Crystal  Space group  Case  Functional  Calculated bandgap energy [eV]
RhSn4  P3121  at 1 GPa  HISS  0.00